First-principles data

| crystal | space group | case | functional | volume [Å³/atom] |
|---|---|---|---|---|
| TiSn2S3Se3 | P3m1 | -1.6% biaxial strain in the (0001) plane | r2SCAN+D3(BJ) | 22.7 |